[LAK on r2SCAN geometries] amorphous InGaZnO4 (cooled at 3 K/ps), In atom (neighbours O at 2.07, 2.11 and 2.18 Å; H at 1.70 Å; nearest metal Ga at 3.32 Å; 1.7 Å from the defect) at interstitial H (charge -1; as H on metal; nearest metals In at 1.7 Å, Zn at 2.5 Å, Ga at 2.7 Å, Ga at 2.7 Å and Ga at 3.6 Å) (remark: such values missed their lab check, which had only other elements; a learned potential made the glass; usually not the lowest form at this charge; includes a lasting rearrangement of the glass): C_Q(¹¹⁵In) = -459 MHz, η (EFG) = 0.34